DFT results

| crystal | symmetry | system | method | formation energy [eV] |
|---|---|---|---|---|
| ordered Hf0.5Zr0.5C | P4/mmm | neutral hafnium vacancy, 32-atom cell, from the pure elements | PBE | 9.04 |